First-principles data

We ran r2SCAN on monoclinic Hf3NbO8 (P2/m) and found that its volume per atom is 12 Å3/atom.

We ran LDA on Ge2OF5 (C2/m) and found that its volume per atom is 11 Å3/atom.

We ran MACE-MPA-0 (machine-learned potential) on rhombohedral AgLi6BiO6 (R-3m) and found that its volume per atom is 11 Å3/atom.

When tetragonal InGa2P3 (I-4m2) (biaxially strained by +1.5% in the (110) plane) is calculated with PBEsol, the volume per atom is 22 Å3/atom.